Relaxed structures from a DFT study of AlI3 adsorbed on Al-terminated θ-CuAl2(001) precovered with 2.2 dmap per nm²

They can include metastable forms and reference structures, such as a clean host or a free molecule. Learned potentials proposed many of the starting structures, and made any amorphous part.

A slab (Al81C20Cu30H48I3N4O4), relaxed in rev-vdW-DF2 with the first 60 atoms held:
190
Lattice="13.5152 0 0 0 13.5152 0 0 0 27.5" pbc="T T F"
Al 2.275 0.068 6
Al 5.474 0.428 6
Al 13.447 2.275 6
Al 3.131 2.635 6
Al 7.681 2.771 6
Al 10.88 3.131 6
Al 5.338 4.978 6
Al 8.537 5.338 6
Al 13.087 5.474 6
Al 2.771 5.834 6
Al 10.744 7.681 6
Al 0.428 8.041 6
Al 4.978 8.177 6
Al 8.177 8.537 6
Al 2.635 10.384 6
Al 5.834 10.744 6
Al 10.384 10.88 6
Al 0.068 11.24 6
Al 8.041 13.087 6
Al 11.24 13.447 6
Cu 0 0 7.218
Cu 9.461 1.352 7.218
Cu 5.406 2.703 7.218
Cu 1.352 4.055 7.218
Cu 10.812 5.406 7.218
Cu 6.758 6.758 7.218
Cu 2.703 8.109 7.218
Cu 12.164 9.461 7.218
Cu 8.109 10.812 7.218
Cu 4.055 12.164 7.218
Al 3.987 0.924 8.435
Al 7.186 1.284 8.435
Al 11.736 1.419 8.435
Al 1.419 1.779 8.435
Al 9.393 3.627 8.435
Al 12.591 3.987 8.435
Al 3.627 4.122 8.435
Al 6.826 4.482 8.435
Al 1.284 6.33 8.435
Al 4.482 6.69 8.435
Al 9.033 6.826 8.435
Al 12.232 7.186 8.435
Al 6.69 9.033 8.435
Al 9.889 9.393 8.435
Al 0.924 9.529 8.435
Al 4.122 9.889 8.435
Al 12.096 11.736 8.435
Al 1.779 12.096 8.435
Al 6.33 12.232 8.435
Al 9.529 12.591 8.435
Cu 0 0 9.653
Cu 9.461 1.352 9.653
Cu 5.406 2.703 9.653
Cu 1.352 4.055 9.653
Cu 10.812 5.406 9.653
Cu 6.758 6.758 9.653
Cu 2.703 8.109 9.653
Cu 12.164 9.461 9.653
Cu 8.109 10.812 9.653
Cu 4.055 12.164 9.653
Al 8.515 5.261 10.714
Al 2.603 10.422 10.717
Al 5.804 10.713 10.729
Al 10.419 10.95 10.71
Al 2.24 0.047 10.839
Al 5.508 0.434 10.806
Al 13.444 2.271 10.801
Al 3.088 2.606 10.767
Al 7.674 2.698 10.842
Al 10.938 3.11 10.806
Al 5.286 4.976 10.754
Al 13.117 5.474 10.823
Al 2.707 5.849 10.833
Al 10.722 7.712 10.812
Al 0.453 8.02 10.782
Al 4.973 8.212 10.77
Al 8.212 8.559 10.839
Al 0.047 11.26 10.838
Al 8.055 13.105 10.843
Al 11.257 13.466 10.808
Cu 10.908 5.435 12.134
Cu 6.82 6.836 12.116
Cu 2.714 8.075 12.128
Cu 12.236 9.454 12.119
Cu 8.124 10.824 12.125
Cu 4.014 12.25 12.145
Cu 9.436 1.344 12.181
Cu 5.484 2.658 12.167
Cu 1.323 4.142 12.203
Cu 0.001 13.442 12.163
Al 4.555 6.584 12.925
Al 12.492 7.156 12.906
Al 1.106 9.803 12.896
Al 6.339 12.312 12.877
Al 3.781 1.063 12.96
Al 9.389 3.713 12.976
Al 3.684 4.098 12.999
Al 6.896 4.546 12.995
Al 9.094 6.801 12.993
Al 6.474 9.161 12.982
Al 9.994 9.54 13.041
Al 9.797 12.51 12.992
Al 11.761 1.407 13.091
Al 1.264 1.841 13.148
Al 4.001 9.992 13.081
Al 12.57 3.896 13.227
Al 12.263 11.607 13.437
Al 1.836 12.3 13.478
Al 7.374 1.705 13.551
Al 1.873 6.193 13.59
O 6.771 13.504 14.224
O 0.217 6.879 14.271
O 9.519 8.156 14.258
O 12.761 11.184 15.079
H 1.002 8.567 15.174
H 7.714 8.622 15.178
H 4.418 7.04 15.439
H 12.114 8.848 15.378
C 0.399 7.681 15.474
H 3.193 8.326 15.538
C 8.75 8.355 15.485
H 0.137 0.244 15.627
H 8.304 6.238 15.577
H 5.821 11.315 15.574
C 6.527 13.367 15.642
N 7.547 2.069 15.689
H 9.656 2.24 15.667
H 8.772 3.794 15.698
N 2.433 6.347 15.72
H 9.44 10.395 15.676
N 1.807 12.473 15.701
H 3.763 13.239 15.68
H 2.488 0.966 15.837
H 6.418 3.85 15.754
H 3.819 4.756 15.802
H 5.527 0.271 15.852
H 5.439 2.374 15.895
C 3.494 7.353 15.948
H 1.525 10.389 15.927
H 3.228 10.929 15.93
H 7.565 11.491 15.892
I 11.89 4.437 16.003
H 8.573 0.282 16.11
C 8.789 2.769 16.089
H 2.114 4.283 16.104
C 12.611 8.155 16.068
C 6.577 11.924 16.098
H 11.234 13.204 16.138
C 2.801 13.476 16.15
C 6.386 2.843 16.196
C 8.749 7.028 16.243
C 0.479 12.914 16.249
C 7.576 0.715 16.303
C 2.877 5.052 16.288
H 11.959 7.303 16.302
C 9.343 9.487 16.294
C 2.211 11.17 16.276
C 12.916 11.835 16.31
H 9.796 6.736 16.42
C 1.196 6.799 16.412
H 0.595 5.916 16.668
H 10.336 9.218 16.678
H 6.34 8.06 16.762
C 11.606 12.43 16.828
H 6.206 6.278 16.876
H 10.852 11.635 16.906
H 3.695 7.441 17.031
H 12.816 8.706 17.001
H 13.238 11.072 17.052
H 8.885 2.794 17.188
H 8.697 9.705 17.156
H 6.379 11.864 17.18
H 6.435 2.923 17.296
H 1.451 7.329 17.347
H 0.645 13.305 17.271
H 2.897 13.457 17.25
H 7.431 0.785 17.396
H 3.028 5.141 17.377
C 6.625 7.188 17.37
H 2.203 11.219 17.38
N 8.066 7.109 17.521
Al 12.476 2.334 17.841
H 11.734 12.89 17.82
H 8.099 5.025 18.038
C 8.44 6.016 18.411
H 6.152 7.288 18.358
H 9.531 5.973 18.526
I 1.299 2.93 18.992
H 7.992 6.177 19.402
I 10.588 2.715 19.668
